Relaxed structures from a DFT study of the etch step (*N)2(*NH)Si(OH) + HF(g) + NH3(g) → (*N)(*NH)SiF(OH) + *NH + NH3(g) (HF breaking the Si-N back bond (to *N), with NH3 as the proton's relay) on β-Si3N4(0001) with 6.0 OH and 6.0 NH per nm²

They can include metastable forms, forms that only their symmetry keeps from distorting, and reference structures, such as a clean host or a free molecule. Many lattices were held, and may come from another functional. Learned potentials proposed many of the starting structures, and made any amorphous part.

A slab (1 F, 40 H, 61 N, 9 O and 45 Si atoms), relaxed in r2SCAN+rVV10 with the first 60 atoms held:
156
Lattice="13.1581 0 0 -6.5791 11.3953 0 0 0 25" pbc="T T F"
H 10.907 0.976 6
H 6.859 1.361 6
H 1.971 1.461 6
H 4.328 4.775 6
H 0.28 5.159 6
H 8.55 5.26 6
H -2.251 8.573 6
H 6.859 8.958 6
H 1.971 9.058 6
H 4.546 1.866 6.36
H -0.657 2.727 6.36
H 9.269 3.005 6.359
H -2.033 5.664 6.36
H 5.922 6.525 6.36
H 2.689 6.803 6.359
H 4.546 9.463 6.36
H -0.657 10.323 6.36
H -3.89 10.602 6.359
N 8.772 0 7.197
Si 10.487 0.212 7.197
Si 7.731 1.379 7.197
Si 1.52 2.207 7.197
N -0.203 2.392 7.197
N 4.609 2.426 7.197
N 8.752 2.779 7.197
N 2.193 3.798 7.197
Si 3.908 4.011 7.197
Si 1.152 5.177 7.197
Si 8.099 6.006 7.197
N -1.97 6.225 7.197
N 6.376 6.191 7.197
N 2.173 6.577 7.197
N -4.386 7.597 7.197
Si -2.672 7.809 7.197
Si 7.731 8.975 7.197
Si 1.52 9.804 7.197
N -0.203 9.989 7.197
N 4.609 10.023 7.197
N -4.406 10.375 7.197
N 4.386 0 8.649
N 10.985 1.02 8.649
N 1.97 1.372 8.649
N 6.783 1.406 8.649
Si 5.059 1.591 8.649
Si -1.152 2.42 8.649
Si 9.251 3.586 8.649
N -2.193 3.799 8.649
N 4.406 4.818 8.649
N 0.203 5.205 8.649
N 8.549 5.171 8.649
Si -1.52 5.389 8.649
Si 5.427 6.218 8.649
Si 2.672 7.384 8.649
N 4.386 7.597 8.649
N -2.173 8.617 8.649
N 1.97 8.969 8.649
N 6.782 9.003 8.649
Si 5.059 9.188 8.649
Si -1.152 10.017 8.649
Si -3.908 11.183 8.649
Si 10.487 0.198 10.1
Si 7.739 1.389 10.096
Si 1.514 2.215 10.094
N -0.214 2.392 10.098
N 4.617 2.413 10.097
N 8.764 2.789 10.096
N 2.195 3.808 10.119
Si 3.916 3.999 10.097
Si 1.161 5.194 10.095
Si 8.086 6.007 10.098
N -1.967 6.203 10.1
N 6.359 6.195 10.099
N 2.188 6.591 10.099
N -4.382 7.595 10.119
Si -2.662 7.794 10.101
Si 7.74 8.983 10.098
Si 1.501 9.806 10.096
N -0.224 9.992 10.101
N 4.617 10.007 10.103
N -4.398 10.389 10.099
N 2.188 11.393 10.113
N 10.973 1 11.55
N 1.997 1.403 11.537
N 6.798 1.432 11.547
N 4.423 4.796 11.55
N 0.216 5.233 11.547
N 8.52 5.167 11.548
N 1.94 8.972 11.546
N 6.8 8.993 11.545
Si 5.077 1.582 11.556
Si -1.162 2.39 11.559
Si 9.247 3.597 11.558
Si -1.508 5.375 11.561
Si 5.417 6.213 11.562
Si 2.668 7.408 11.559
N -2.155 8.581 11.555
Si 5.086 9.193 11.571
Si -1.168 9.999 11.566
Si -3.917 11.202 11.563
N 10.966 3.788 11.654
N 4.386 7.603 11.668
N -2.192 11.393 11.657
N -0.134 2.386 12.919
N -4.434 10.328 12.93
Si 10.479 0.234 13.034
Si 7.735 1.356 13.01
Si 1.549 2.21 13
N 4.565 2.44 12.967
N 8.762 2.732 12.969
Si 3.899 4.022 13.01
Si 1.154 5.154 12.997
Si 8.113 6.008 13.014
N -2.011 6.225 12.979
N 6.407 6.215 12.976
N 2.182 6.53 12.963
Si -2.687 7.818 13.027
Si 7.739 8.951 13.012
Si 1.537 9.818 13.011
N -0.168 10.017 12.971
N 4.588 10.057 12.979
N 8.775 7.582 13.143
N 2.192 11.394 13.123
N 2.201 3.808 13.15
H 4.117 1.81 13.632
H 9.54 2.628 13.625
H -2.526 5.604 13.608
H 2.961 6.431 13.615
H 6.118 6.953 13.623
H -0.474 10.734 13.631
H 4.148 9.432 13.655
H -0.625 2.638 13.768
H -3.897 10.535 13.765
H 6.024 1.972 14.216
H 8.46 4.206 14.195
H 5.272 5.214 14.224
H -0.609 5.746 14.156
H 1.876 8.025 14.204
H -1.294 8.989 14.229
O 10.869 1.13 14.327
O 6.749 1.331 14.315
O 2.072 1.413 14.331
O 4.363 4.875 14.328
O 0.177 5.179 14.326
O 8.629 5.159 14.312
O -2.198 8.647 14.34
O 6.776 8.893 14.332
O 2.057 8.976 14.312
H 6.11 9.598 14.332
H 1.334 0.972 14.815
H 11.717 1.014 14.833
F -0.107 1.049 15.679
H 0.455 3.992 15.689
H 0.298 2.222 16.069
H 1.78 3.14 16.186
N 0.776 3.242 16.327
H 0.594 3.51 17.289

A slab (1 F, 40 H, 61 N, 9 O and 45 Si atoms), relaxed in r2SCAN+rVV10 with the first 60 atoms held:
156
Lattice="13.1581 0 0 -6.5791 11.3953 0 0 0 25" pbc="T T F"
H 10.907 0.976 6
H 6.859 1.361 6
H 1.971 1.461 6
H 4.328 4.775 6
H 0.28 5.159 6
H 8.55 5.26 6
H -2.251 8.573 6
H 6.859 8.958 6
H 1.971 9.058 6
H 4.546 1.866 6.36
H -0.657 2.727 6.36
H 9.269 3.005 6.359
H -2.033 5.664 6.36
H 5.922 6.525 6.36
H 2.689 6.803 6.359
H 4.546 9.463 6.36
H -0.657 10.323 6.36
H -3.89 10.602 6.359
N 8.772 0 7.197
Si 10.487 0.212 7.197
Si 7.731 1.379 7.197
Si 1.52 2.207 7.197
N -0.203 2.392 7.197
N 4.609 2.426 7.197
N 8.752 2.779 7.197
N 2.193 3.798 7.197
Si 3.908 4.011 7.197
Si 1.152 5.177 7.197
Si 8.099 6.006 7.197
N -1.97 6.225 7.197
N 6.376 6.191 7.197
N 2.173 6.577 7.197
N -4.386 7.597 7.197
Si -2.672 7.809 7.197
Si 7.731 8.975 7.197
Si 1.52 9.804 7.197
N -0.203 9.989 7.197
N 4.609 10.023 7.197
N -4.406 10.375 7.197
N 4.386 0 8.649
N 10.985 1.02 8.649
N 1.97 1.372 8.649
N 6.783 1.406 8.649
Si 5.059 1.591 8.649
Si -1.152 2.42 8.649
Si 9.251 3.586 8.649
N -2.193 3.799 8.649
N 4.406 4.818 8.649
N 0.203 5.205 8.649
N 8.549 5.171 8.649
Si -1.52 5.389 8.649
Si 5.427 6.218 8.649
Si 2.672 7.384 8.649
N 4.386 7.597 8.649
N -2.173 8.617 8.649
N 1.97 8.969 8.649
N 6.782 9.003 8.649
Si 5.059 9.188 8.649
Si -1.152 10.017 8.649
Si -3.908 11.183 8.649
Si 10.485 0.203 10.098
Si 7.736 1.388 10.096
Si 1.513 2.214 10.101
N -0.218 2.388 10.102
N 4.616 2.413 10.096
N 8.759 2.79 10.096
N 2.195 3.806 10.11
Si 3.913 3.999 10.096
Si 1.162 5.192 10.099
Si 8.084 6.005 10.096
N -1.964 6.203 10.1
N 6.36 6.193 10.097
N 2.186 6.593 10.099
N -4.379 7.591 10.121
Si -2.66 7.79 10.095
Si 7.741 8.978 10.095
Si 1.501 9.801 10.1
N -0.223 9.995 10.1
N 4.619 10.013 10.1
N -4.4 10.385 10.098
N 2.187 11.391 10.121
N 10.948 1.021 11.549
N 1.989 1.403 11.544
N 6.792 1.428 11.547
N 4.425 4.791 11.548
N 0.22 5.225 11.549
N 8.518 5.169 11.549
N -2.155 8.589 11.547
N 6.796 8.966 11.538
Si 5.068 1.588 11.558
Si -1.155 2.395 11.57
Si 9.248 3.6 11.555
Si -1.496 5.374 11.561
Si 5.411 6.209 11.556
Si 2.664 7.401 11.567
N 1.93 8.967 11.555
Si 5.081 9.187 11.562
Si -1.171 10.009 11.56
Si -3.925 11.21 11.557
N 4.381 0.001 11.654
N 10.965 3.791 11.659
N 4.384 7.599 11.659
N -0.145 2.36 12.939
N 4.579 10.076 12.93
N -4.443 10.324 12.918
Si 10.459 0.219 12.998
Si 7.721 1.362 13.01
Si 1.541 2.199 13.032
N 4.571 2.44 12.974
N 8.75 2.74 12.97
Si 3.888 4.018 13.011
Si 1.147 5.141 13.021
Si 8.114 6.012 13.009
N -2.018 6.236 12.959
N 6.411 6.228 12.967
N 2.18 6.523 12.966
Si -2.69 7.813 12.996
Si 7.72 8.955 13.001
Si 1.532 9.803 13.024
N -0.184 10.015 12.981
N 2.198 3.795 13.126
N -4.381 7.589 13.155
N 2.174 11.392 13.152
H 4.081 1.82 13.623
H 9.541 2.633 13.605
H -2.475 5.609 13.622
H 2.953 6.429 13.627
H 6.089 6.931 13.632
H -0.464 10.773 13.607
H -0.621 2.595 13.803
H 4.511 9.503 13.764
H -3.989 10.629 13.77
H -1.286 9.038 14.146
H 5.992 1.959 14.196
H 8.448 4.225 14.213
H 5.281 5.197 14.205
H -0.55 5.783 14.224
H 1.863 8.015 14.229
O 10.923 1.13 14.298
O 6.738 1.341 14.317
O 2.117 1.42 14.335
O 4.366 4.885 14.314
O 0.185 5.157 14.337
O 8.615 5.179 14.329
O -2.169 8.641 14.324
O 6.767 8.913 14.332
O 2.011 8.971 14.342
H 1.606 0.738 14.838
H 6.812 9.76 14.842
H 10.516 0.856 15.126
H -3.309 8.913 15.694
F -5.531 10.904 15.741
H 8.422 8.189 16.101
H -4.748 9.937 16.104
N -4.132 8.98 16.319
H -3.835 8.926 17.287
